First-principles data

PbNi4Y (F-43m) by DFT (r2SCAN) => computed VBM–CBM gap 0.00 eV
SnCaO3 (I4/mcm) by hybrid DFT (HSE06) => computed VBM–CBM gap 4.10 eV [observed: SnCaO3 (orthorhombic perovskite, Pnma): band gap 4.4 eV]
Na3As (Fm-3m) by hybrid DFT (HSE06) => computed VBM–CBM gap 0.87 eV
NbCsI4Cl2 (I-4m2) by HSE06 with spin-orbit coupling => computed VBM–CBM gap 1.11 eV